Computed values

| compound | space group | case | functional | result |
|---|---|---|---|---|
| AuCuIn2Te4 | I-42m | - | DFT-HSE06 | computed band gap 0.44 eV |
| Cd₂S₂Te₃Zn₃ | R3m | +2.4% biaxial strain parallel to (0001), zero out-of-plane strain | N12 | computed band gap 0.33 eV |
| SbS2 | C2/m | - | B3LYP+SOC | computed band gap 2.17 eV |
| AuBaCaGa | R3m | keeping the BaCaIrGa lattice | TM | DOS within ~0.2 eV of E_F 0.851 states/eV per atom |